First-principles data

formula	space group	system	theory	remark	result	expt.
Zr3O2	R-3m	-	r2SCAN+rVV10	-	calculated E_gap 0.00 eV	-
VCoSb	F-43m	-	r²SCAN	-	ΔHf -0.18 eV atom⁻¹	-
AgMgGaSe3	P21	-	HSE	-	calculated Eg (direct) 2.04 eV; calculated band gap including spin-orbit coupling 1.98 eV; theoretical density 4.74 g cm⁻³; formation energy with respect to competing phases 5 meV per atom	-
RhSnS	Pbca	-	r²SCAN	-	shear modulus 75 GPa; modulus of elasticity 188 GPa	-
LiDy2Pd5	I4/mmm	-	r²SCAN	-	shear modulus 58 GPa; modulus of elasticity 150 GPa	-
Pr5PdSb2	Pnma	-	r2SCAN+rVV10	4f moments left out; the magnetic order is undecided	total magnetic moment per atom 0.09 μB/atom	-
α-bismuth oxide	P21/c	(010) face	HSE06, as a correction to r2SCAN+rVV10	-	IP_HSE06 5.58 eV; HSE06 electron affinity of the most stable surface 2.31 eV	-
Y3Fe4GaO12	I-42d	-	r2SCAN+U	-	calculated E_gap 2.60 eV	-
Pb3Bi2Te2Se4	R-3m	-	r2SCAN+rVV10	-	elongation of the Wulff shape 1; flatness of the Wulff construction 2.83; area fraction of the dominant facet family in the Wulff shape 53 %; weighted surface energy of the Wulff shape 0.27 J/m^2; ΔEf (5 nm particle) -0.438 eV atom⁻¹; sphericity of the Wulff shape 0.74	-
K3AgSn3Se8	P4/nbm	-	r²SCAN	-	atomic volume 30.5 Å3/atom	-
Pt2InTe3	P-3m1	-	HSE	-	calculated E_gap 0.00 eV	-
Cu7Au	Fm-3m	(110) face	r²SCAN	-	surface formation energy 1.64 J/m^2	-
Mg4HgS5	R3m	-	r²SCAN	-	ε_elec from r2SCAN 4.47	-
Y3Ni6Sn5	Immm	-	r²SCAN	-	ΔHf -0.52 eV atom⁻¹	-
Mg2SnGeP4	I-4	Co at the Ge position	r2SCAN, against HSE06's band edges	-	donor energy level below the bottom of the conduction band 1.68 eV; acceptor ionization energy 0.89 eV; min(ET − EV, EC − ET) for the deepest defect level 0.95 eV; defect-related photoluminescence (PL) peak energy 1.14 eV; classical energy barrier to non-radiative capture at the defect 1.77 eV	-
Cu4Ge	I4/m	-	r²SCAN	-	mean energy for a set of vacant lattice sites 0.61 eV	-
CsCuTeS3	P213	(100) face	HSE06, as a correction to r2SCAN+rVV10	about 0.4 eV less on a face of like energy	ionization energy of the lowest-energy surface (HSE06) 6.02 eV; electron affinity χ calculated with HSE06 3.26 eV	-
SrTb2Se4	Pnma	-	HSE	-	ΔHf -2.19 eV atom⁻¹	-
Zr5Te4	I4/m	(210) face	r²SCAN	-	vacuum work function 3.51 eV	-
BaBS3	P1	-	HSE	-	calculated Eg (direct) 2.65 eV; calculated band gap including spin-orbit coupling 2.62 eV	-
InS	I4/mmm	-	HSE	-	calculated Eg (direct) 1.66 eV	InS (β, orthorhombic): smallest direct gap 2.58 eV
BaIn	R-3m	-	r2SCAN+rVV10	-	barrier height for layer gliding 2.27 meV Å⁻²; barrier height for layer gliding (at the higher-barrier gap where there are two) 2.27 meV Å⁻²	-
Co19Si8B4	C2	-	r²SCAN	-	atomic volume 9.9 Å3/atom	-
TlAl7Te16O44	P1	-	r²SCAN	-	K0 59 GPa	-
ThFeAsN	P4/nmm	F in an interstitial position	r²SCAN	-	binding energy Eb of one inserted F atom 2.33 eV; change in cell volume induced by one extra fluorine atom 18.5 Å^3; Δμ_tot of the cell upon incorporation of a single F atom 1 μ_B	-
Ag2HfTeO6	R3	-	r²SCAN	-	atomic volume 13.9 Å3/atom	-
tetraarsenic triselenide	Pnma	(102) face	r2SCAN+rVV10	-	surface formation energy 0.17 J/m^2	-
CuCd2GaS4	Cm	-	r²SCAN	-	theoretical density 4.62 g cm⁻³; formation energy with respect to competing phases 74 meV per atom; cohesive energy of the solid 3.27 eV atom⁻¹	-
ZrPt2In7	I4/mmm	-	r²SCAN	-	theoretical density 9.69 g cm⁻³; formation energy with respect to competing phases 18 meV per atom; cohesive energy of the solid 3.87 eV atom⁻¹; DOS(EF) 0.29 per eV per atom	-
NaIn2PSe2	I-4m2	(001) face	r2SCAN+rVV10	-	surface formation energy 0.47 J/m^2	-
Mn6ZnGaN2	Fm-3m	-	r²SCAN	-	K0 120 GPa	-
Pd4Cu5Ge	P4/m	(121) face, slab: large	r²SCAN	-	ΔE_H2O* (r2SCAN) -0.44 eV; ΔE_NH3* (r2SCAN) -0.77 eV; ΔEad(H2O) − ΔEad(NH3) from DFT with r²SCAN 0.327 eV	-